InAl$_3$V$_2$Hf (No. 42) was studied in PET-OMat-S (machine-learned potential), where its formation energy equals -0.18 eV per atom.

Within BLYP, LaAcCs$_2$TeS$_3$ (No. 6) is found to have a formation energy of -1.87 eV per atom.

In$_2$TlSc$_3$Te$_6$ (No. 12) was studied in BEEF-vdW, where its formation energy equals -0.89 eV per atom.

In3BN4 (P-43m) was studied in LDA (remark: doubtful: it includes the strain energy of another functional's geometry), where its formation energy equals -0.22 eV per atom.

TiHf$_2$N$_2$ (No. 166) was studied in PET-OMAD-S (machine-learned potential), where its formation energy equals -1.60 eV per atom.

Within r²SCAN, Sn$_3$Co$_2$Ge (No. 224) is found to have a formation energy of 0.08 eV per atom.

Within PET-OMat-S+D3(BJ) (machine-learned potential), Hg$_2$MgCl$_6$ (No. 12) is found to have a formation energy of -1.25 eV per atom.

Cu$_2$Zr$_8$InMg (No. 139) was studied in PBEsol, where its formation energy equals -0.15 eV per atom.

Within SevenNet-0 (machine-learned potential), TiRu2 (Fd-3m) is found to have a formation energy of -0.21 eV per atom.

Within RPA@r2SCAN, PtHfS$_3$Se (No. 8) is found to have a formation energy of -1.02 eV per atom.

Within rVV10, Sn3S2I2 (C2/m) is found to have a formation energy of -0.70 eV per atom.

Within MACE-MPA-0 (machine-learned potential), Ni$_2$V$_2$GeSi (No. 99) is found to have a formation energy of -0.43 eV per atom.

NiCaO$_2$ (No. 63) was studied in r²SCAN (remark: doubtful), where its formation energy equals -2.10 eV per atom.

Within rev-vdW-DF2, Li2PbGeTe4 (I-42m) is found to have a formation energy of -0.52 eV per atom.

IrPtAl4 (C2/m) was studied in HSE06, where its formation energy equals -0.87 eV per atom.

Sc$_2$GeS (No. 194) was studied in r2SCAN+SOC, where its formation energy equals -1.51 eV per atom.

Sc$_2$O (No. 186) was studied in r2SCAN+D3(BJ)-ATM, where its formation energy equals -2.13 eV per atom.

Within vdW-DF2, Sr$_3$Na$_3$P$_2$Sb (No. 189) is found to have a formation energy of -0.98 eV per atom.

Zn$_3$La$_2$Ca (No. 123) was studied in BEEF-vdW, where its formation energy equals -0.33 eV per atom.

Within r2SCAN+rVV10, WHfSe$_2$Te$_2$ (No. 156) is found to have a formation energy of -0.64 eV per atom.

YLa$_3$TeSe$_3$At$_4$ (No. 8) was studied in PET-MAD-S 1.6+D3(BJ) (machine-learned potential), where its formation energy equals -1.86 eV per atom.

Within PBEsol, Co$_4$ScMg (No. 216) is found to have a formation energy of -0.21 eV per atom.

Within SCAN+rVV10, BaBO3 (P1) is found to have a formation energy of -2.67 eV per atom.

Within MACE-MPA-0 (machine-learned potential), Nb$_3$Ta$_4$ (No. 139) is found to have a formation energy of 0.00 eV per atom.

Ti2ZrNi (P4/mmm) was studied in PBEsol, where its formation energy equals -0.19 eV per atom.

Within r2SCAN+SOC, Sn$_2$Ge$_3$C (No. 8) is found to have a formation energy of 0.35 eV per atom.

Within PBEsol, IrHf$_2$ (No. 123) is found to have a formation energy of -0.60 eV per atom.

Within SevenNet-0 (machine-learned potential), BaSbAs (No. 11) is found to have a formation energy of -0.81 eV per atom.

AuAl6Si2 (P-62m) was studied in rVV10, where its formation energy equals 0.02 eV per atom.

Within r2SCAN+D3(BJ)-ATM+SOC, BiSF (No. 62) is found to have a formation energy of -1.32 eV per atom.

Within HSE06, Cd3Zn2STe4 (Cm) is found to have a formation energy of -0.63 eV per atom.

Within r2SCAN+rVV10, Mo$_3$S$_2$Se$_2$Te$_2$ (No. 156) is found to have a formation energy of -0.46 eV per atom.